centrosymmetric orthorhombic (Pbcn) Hf0.75Zr0.25O2 with Ca dopants on 3.12% of the metal sites and dopant-compensating vacancies on 1.56% of the O sites, stress-free, one quasi-random Hf23Zr8CaO63 cell | r2SCAN+rVV10 | effective coordination number (ECN) of Ca: 5.0 | mean interatomic distance from Ca to its bonded neighbors: 2.270 angstrom | effective coordination number (ECN) of Hf: 5.8 | mean interatomic distance from Hf to its bonded neighbors: 2.080 angstrom | effective coordination number (ECN) of Zr: 5.6 | mean interatomic distance from Zr to its bonded neighbors: 2.084 angstrom
Ca/Ta co-doped tetragonal Hf0.5Zr0.5O2 (P42/nmc) with 3.12% Ca and 6.25% Ta on the cation sites, stress-free, one quasi-random Zr15Hf14Ta2CaO64 cell | r2SCAN+rVV10 (remark: the tetragonal cell is distorted, and is tetragonal only on average) | effective coordination number (ECN) of Ca: 7.9 | mean interatomic distance from Ca to its bonded neighbors: 2.361 angstrom | effective coordination number (ECN) of O: 3.3 | mean interatomic distance from O to its bonded neighbors: 2.138 angstrom